DFT-r2SCAN run on ScInO3 [R-3] finished: net magnetic moment μ = 0.0 Bohr magnetons per atom
DFT-r2SCAN run on Li4Mn3Fe3Nb2O16 [#1] finished: net magnetic moment μ = 0.0 Bohr magnetons per atom
DFT-r2SCAN run on RbCdGe [P21/c] finished: net magnetic moment μ = 0.0 Bohr magnetons per atom
r²SCAN+rVV10 run on Hg8Cd15TcSe16S8 [P1] finished: net magnetic moment μ = 0.0 Bohr magnetons per atom